Task: estimate the HSE06 hybrid DFT result for As2Ga6InP5 (R3m, rhombohedral).
Answer: lattice constant a 3.947 Å, unit-cell edge length c 67.97 Å, density ρ 4.552 g/cm^3, mean distance to the closest neighbouring atom 2.398 Å, min. As–1NN distance 2.433 Å and maximum first-shell bond length around arsenic 2.533 Å

Task: estimate the r2SCAN meta-GGA result for AlPt4Ti (Cmmm, orthorhombic) (+2% biaxial strain in the (001) plane).
Answer: lattice constant a 4.137 Å, b-axis lattice constant 11.41 Å, unit-cell edge length c 3.871 Å, density ρ 15.54 g/cm^3, mean distance to the closest neighbouring atom 2.603 Å and min. Pt–1NN distance 2.581 Å